crystal  space group  case  method  remark  result  measured
In2Ga4P3As3  Cm  -  PBEsol0  -  computed VBM–CBM gap 1.90 eV  -
Mg2ZnO3  Immm  (010) surface, 8.6 Å film  PBEsol0  -  conduction band minimum below the vacuum level 1.76 eV  -
Mg2Zn4Se3Te3  P3m1  v_{Mg} (q = 0) (next to 3 Se and 1 Te), pure-element reservoirs, 36-atom supercell  GGA-PBEsol  -  defect formation enthalpy ΔHf 4.07 eV  -
Zr2TiSiO8  I-4m2  -  GGA-PBE  -  Debye temperature from elastic constants 583.4 K  -
BiSbTe3  R3m  sheet, 2 layers  PBEsol+D3(BJ)  -  IP 4.89 eV  -
WSeTe  P-3m1  -  HSE06@PBE  -  computed VBM–CBM gap 1.07 eV  -
LiAgCO3  P2_1  -  PBE+D3  -  computed VBM–CBM gap 1.95 eV  -
δ-tungsten mononitride(11-20) surface  P-6m2  film thickness 8.6 Å  GGA-PBE  -  mean NN distance 2.141 Å; separation of the film's two opposite outermost atomic planes 7.045 Å; minimum nearest-neighbour distance 2.101 Å  -
AlZr(11-20) surface  P-6m2  film thickness 10.8 Å  r²SCAN  -  electron work function 3.14 eV  -
C (carbon)  C2/m  H_{i} (q = 0), 36 atoms/cell  rev-vdW-DF2  -  net μ_spin per cell 1 μ_B; largest local magnetic moment (spin contribution) 0.345 μ_B  -
In5As4Sb  Cm  In_{As} (q = 0) (site 1 of 4), 30 atoms/cell  GGA-PBEsol  -  average outward movement of the atoms coordinating the defect site 0.085 Å; maximum atomic displacement in the host lattice 0.104 Å  -
In2CS  P3m1  -  GGA-PBEsol  without LO-TO splitting  maximum zone-center phonon frequency (no LO-TO splitting) 533 cm⁻¹  -
tetragonal Ba122  I4/mmm  -  GGA-PBEsol  -  density of states within about 0.2 eV of the Fermi energy 0.655 states/eV per atom  -
WVS2Se2  P3m1  O_{i} (q = 0), 24 atoms/cell  r2SCAN+rVV10  -  net μ_spin per cell 1.576 μ_B; largest local magnetic moment (spin contribution) 0.699 μ_B  -
Mo3S4SeTe  Cm  sheet, 3 layers  PBE+D3(BJ)  -  hole effective mass (harmonic mean over directions) 1.348 mₑ  -
rutile (titanium dioxide)  -  (0 0 1) facet, film thickness 7.3 Å  DFT-LDA  -  surface energy 2.06 J/m²  TiO2 (rutile, P42/mnm): mean surface energy = 2.2 J/m² (calorimetry)